Crystal & Space group & Case & Theory & Remark & Result \\
\hline
F diffusion along the coincidence interface of Rh(111) with N-terminated WC-type TaN(0001) & - & matched at 16:13 surface cells, rotated by 13.9°, TaN strained by 1.5% and 1.5% & RPBE & the same calculation in r2SCAN missed its lab check; an idealized interface; some host atoms leave their sites in the lowest form; the defect probably lies lower away from the interface & F interstitial migration barrier along [-101] 0.77 eV; F interstitial migration barrier along [1-21] 0.77 eV \\
the gas-phase abstraction MoCl4 + SiCl3 → MoCl3 + SiCl4 & - & - & transition-state theory with Eckart tunneling on ωB97M-V//ωB97X-D3(BJ) & not checked against measurements; overstated, as the saddle lies below the reactants & log10(k∞/k_coll) at 100 °C -2.7; log10(k∞/k_coll) at 200 °C -3.4; log10(k∞/k_coll) at 300 °C -3.9; log10(k∞/k_coll) at 400 °C -4.2 \\
In-Ga-Zn oxide (amorphous, 4:1:1 metal atomic ratio) & - & O atom (bonded to 4 In; 3.44 Å from the defect) at an O vacancy (charge 0; the missing O was bonded to 3 In and 2 Zn; nearest metals In at 1.5 Å, In at 2.3 Å, In at 2.4 Å, Zn at 2.4 Å and Zn at 2.5 Å) & r2SCAN & such values missed their lab check; a learned potential made the glass & C_Q(¹⁷O) 2.39 MHz; electric-field-gradient (EFG) asymmetry η 0.83 \\
the reaction CH3CH2CH2* → CH3CHCH2* + H* on Pt(111) & - & - & harmonic transition-state theory on optB88-vdW//rev-vdW-DF2 & the same calculation in rev-vdW-DF2 missed its lab check on barriers & log10 of the rate constant of the forward reaction in s⁻¹ at 200 °C 6.5; log10 of the rate constant of the forward reaction in s⁻¹ at 300 °C 7.6; log10 of the rate constant of the forward reaction in s⁻¹ at 400 °C 8.4; log₁₀(k_−1/s⁻¹), reverse step, per site with θ = 1 for each reacting adsorbate, T = 300 °C 4.9 \\
near-interface H interstitial in Si2N2O/Si(001) & - & 8.4 Å into the Si from interface 1, bonded to 2 Si at charge +1, bonded to 1 Si at charge -1 & TASK & one site in one model; the same calculation in HSE06 missed its lab check & disproportionation energy U_eff for 2 D^q → D^(q+1) + D^(q−1), q = 0 -0.19 eV \\
beta-Si3N4 & P63/m & C on Si's site next to Ge on Si's site, charge +1, spin 1/2, about C1 symmetry, nucleus: Si with 4 N at 1.73 Å, 1.73 Å from the atom with the most spin & PBEsol on HSE06 geometries & the isotropic part lacks core polarization & isotropic hyperfine interaction with the ²⁹Si nucleus 25.0 MHz; A_dip(²⁹Si) (A∥ = A_iso + 2A_dip) 0.67 MHz \\
Au & No. 225 & vacancy-mediated cadmium diffusion, on Au's site, paired with a vacancy of Au & optB86b-vdW on r²SCAN geometries & not checked against measurements & migration barrier in all three dimensions 0.54 eV; E_saddle,max (solute hops) − E_min (solute–vacancy pair) 0.42 eV; solute–vacancy binding energy (positive = attractive) 0.03 eV \\
P on C's site with added H near the interface of SiO2 on 4H-SiC(11-20) & - & 2.1 Å into the 4H-SiC from interface 1 & r2SCAN & one site in one model; a metastable level in HSE06; its depth differs with its charge; the same calculation in HSE06 missed its lab check & position of the +1/0 charge transition level relative to the valence-band maximum of 4H-SiC 0.49 eV \\